Within ωB97M-V//ωB97X-D3(BJ), the gas-phase dissociation In(OMe)2⁺ → In(OMe) + OCH3⁺ (rearranged) (remark: not checked against measurements) is found to have an energy of dissociation at 0 K of 0.81 eV.

A C atom (bonded to H and 2 O, and to Si of the surface) of intact adsorbed HCOOH on bare Pnma-NiSi(010) (shortest cell edge along b) (at a coverage of 0.89/nm²) was studied in RPBE ΔSCF on r2SCAN+rVV10 geometries (remark: its lab check passed, but had no case like this; the thin slab distorts; the surface is metastable, as it has a lower form), where its EB(C 1s) (EF = 0, calibrated to one experimental line) equals 286.70 eV.

Within PBEsol, In2PtSr (Cmcm, #63) (relaxed using the r2SCAN functional, a the shortest axis and b the longest) is found to have a ρ₀λ product along a (constant mean free path approximation) of 18.4 ×10⁻¹⁶ Ω m², a ρλ along the b axis at constant λ of 23.2 ×10⁻¹⁶ Ω m², a resistivity–mean free path product for transport along c, constant-λ approximation of 14.3 ×10⁻¹⁶ Ω m² and a ρλ (constant λ, from direction-averaged σ) of 17.9 ×10⁻¹⁶ Ω m².

Within r2SCAN, Au at an Ru site in a-Ru37Ta37N26 (sample mean, one value per site) (remark: a learned potential made the glass) is found to have a QTAIM charge of Au of -0.89 e, an atomic volume of Au from Bader analysis of 19.2 Å3, an Au magmom of 0.0 Bohr magnetons and a minimum interatomic distance to Au of 2.63 Å.